Simulation summary

BaCuS2 (space group P4/nmm) was studied in r2SCAN, where its reflectance (λ = 450 nm) equals 16 %, its reflectance (λ = 550 nm) equals 10 %, its reflectance (λ = 633 nm) equals 16 % and its reflectance (λ = 650 nm) equals 17 %.
Au2 La1 Rh1 (space group C2/c, monoclinic) was studied in r2SCAN, where its reflectance (λ = 450 nm) equals 48 %, its reflectance (λ = 550 nm) equals 50 %, its reflectance (λ = 633 nm) equals 48 % and its reflectance (λ = 650 nm) equals 48 %.